Computed values

SiH2I on Ni/Si-terminated NiSi(111) with preadsorbed acac (1.9 nm⁻²), 1.54 nm² cell, acac: acetylacetonate by rev-vdW-DF2 → shortest bond from adsorbate Si to surface Si 2.29 Å, shortest bond from adsorbate Si to surface Ni 2.53 Å, shortest bond from adsorbate H to surface Ni 1.67 Å, longest Si-H bond length within the adsorbate 1.60 Å, Si-I bond length within the adsorbate 2.49 Å